Compound  Space group  System  Theory  Strain-induced change in total energy [meV/atom]  Mean in-plane stress (negative in compression) [GPa]
CdZn4Se3Te2  Cm  +0.8% biaxial strain in the (001) plane  r2SCAN  0.839  0.638